- one additional F atom incorporated in an amorphous Ta50N32O18 matrix, average over structural models, each at its lowest-energy site: r²SCAN (remark: a most stable site has a host atom moved to another place, and a lower one may have been missed; a learned potential made the glass) distance from F to the nearest host atom 2.09 Å, coordination number of F 2.7